{"formula": "Ga3Al4N7", "sg": "Cm", "case": "Si at the Ga position (site 3 of 3), 1 of 6 replaced", "xc": "DFT (r2SCAN)", "length of lattice vector a [Å]": 13.57, "cell length b [Å]": 3.119, "c-axis lattice parameter [Å]": 7.631, "⟨dNN⟩ (dopant site, 4-fold coordination) [Å]": 1.782, "relative change in mean atomic volume [%]": -1.207}
{"formula": "Sc4Cu2GaAl", "sg": "R-3m", "xc": "optPBE-vdW", "density of states within about 0.4 eV of the Fermi energy [states/eV per atom]": 0.761}